Simulation summary

| Compound | System | Method | Remark | Closest Sb-Si separation at the solute atom [Å] | Closest Sb-Mo separation at the solute atom [Å] | Closest Sb-N separation at the solute atom [Å] | Bader charge of the Sb solute [e] | Voronoi atomic volume of segregated Sb [Å^3] |
|---|---|---|---|---|---|---|---|---|
| Sb on the Si site at the coincidence interface between tetragonal MoSi2(110) and N-terminated TiN(111) | preferred site, area per solute 0.71 nm², surface cell ratio 4:9, relative rotation 0.1°, residual TiN strain 0.9% / 0.6% | r2SCAN | an idealized interface, with no sites tried inside the TiN | 2.70 | 2.71 | 3.03 | 0.08 | 18.8 |